Compound	Symmetry	System	observed	Functional	Remark	Result
Mo2W4C3	Cm	Mo_W^{×} defect (site 3 of 3), 27-atom cell, from the pure elements	-	r2SCAN+SOC	-	E_form -0.2 eV
SrPb4Se5	Immm	-	-	HSE06	-	cell volume per atom 30 Å³/atom
Ta2Ba4O9	P63/m	Br_O defect (4-fold site), 1 in 18	-	HSE06	-	calculated width of the largest electronic gap close to EF 3.465 eV; calculated energy separation between the highest filled and lowest empty states 1.769 eV; total spin moment per cell 1 μ_B
ZrS	-	(100) film, about 9 Å thick, with Se for the outermost S	-	TM	-	work function 3.5 eV
AuPdYMg	-	film with its surfaces parallel to the (110) planes, about 12 Å thick	-	GGA-PBEsol	-	density of electronic states g(E) within roughly 0.2 eV on either side of the Fermi level 0.617 states/eV per atom
Nb2Ti2CN3	P4mm	V_Nb^{×} defect (next to 4 C and 2 N), 32-atom cell	-	r²SCAN	-	mean outward relaxation of the nearest neighbours around the defect 0.009 angstrom; displacement d_max of the most displaced host atom 0.097 angstrom
Ni6PtCo2Fe3	Pm	-	-	r²SCAN	-	E_form -0.1 eV per atom
VTeSe4	P-1	two-dimensional (2D) nanosheet, 2 layers	-	rVV10	-	cleavage energy 0.5 J/m²
Au6CuPd	I4/mmm	-	-	LDA	-	density of electronic states g(E) within roughly 0.4 eV on either side of the Fermi level 0.347 states/eV per atom
α-copper indium selenide	-	-	-	AM05	-	calculated energy separation between the highest filled and lowest empty states 0.016 eV
Sr2SnO4	P42/ncm	Re substituting for Sn, 1 in 4	-	HSEsol	-	calculated energy separation between the highest filled and lowest empty states 2.290 eV; total spin moment per cell 3 μ_B; maximum local spin moment 1.677 μ_B
PtCo2Fe3 (10-10)	P-3m1	14.0 Å film	-	GGA-PBEsol	-	mean NN distance 2.386 angstrom; geometric slab thickness excluding atomic radii 12.53 angstrom; shortest interatomic distance d_min 2.251 angstrom
niobium(IV) selenide	Cm	-	NbSe2 (hexagonal, P63/mmc): density 6.3 g/cm³ (298 K)	r2SCAN+D3(BJ)	-	length of lattice vector a 5.987 angstrom; b lattice parameter 3.456 angstrom; cell length c 6.686 angstrom; ρ 6.311 g/cm3; mean NN distance 2.597 angstrom; average distance from Se to its 3 nearest neighbors 2.598 angstrom
dipotassium nickel tetrafluoride	I4/mmm	-	-	LDA+U+SOC	not the ground state	magnetic moment 0.3 μ_B/atom
ordered YCu2Al0.5Ga1.5	Amm2	-	-	r²SCAN	-	density of electronic states g(E) within roughly 0.4 eV on either side of the Fermi level 0.407 states/eV per atom; alloy formation enthalpy from the I4/mmm parent compounds YCu2Ga2 and YCu2Al2 -5.055 meV/atom
CaV2O5	P21/m	Br substituting for O (next to 3 V), 1 in 20	-	r²SCAN	-	total spin moment per cell 1 μ_B; maximum local spin moment 1.142 μ_B
ordered Hg0.75Zn0.25Se0.25Te0.75	Pmm2	-	-	PET-MAD-S 1.6 (machine-learned potential)	-	E_form -0.3 eV per atom
ordered Hf0.5Ti0.5Pd2Al	P-6m2	Si_Al defect, 1 in 8	-	r²SCAN	-	ΔE_sub 0.2 eV
Mg2Si2P3As	C2	Bi substituting for As, 1 in 8	-	r²SCAN	-	length of lattice vector a 11.80 angstrom; b lattice parameter 5.764 angstrom; cell length c 5.815 angstrom; average bond length at the dopant site (4 nearest neighbors) 2.695 angstrom; volume change per atom 1.013 %
SnCu4Sc	F-43m	Co_Cu defect, 1 in 16	-	GGA-PBEsol	-	density of electronic states g(E) within roughly 0.4 eV on either side of the Fermi level 0.482 states/eV per atom
ordered Cu2Zn0.5Cd0.5PbTe4	Amm2	-	-	MS0	-	calculated bandgap energy 0.0 eV
TiYGe (100)	I4/mmm	8.0 Å film	-	LDA	doubtful	work function 3.6 eV
MgKSbCl6 (11-20)	P312	13.4 Å film	-	GGA-PBEsol	-	calculated bandgap energy 3.2 eV
Zn2Pd3Nb	P4/mmm	-	-	PET-OMAD-S (machine-learned potential)	-	E_form -0.5 eV per atom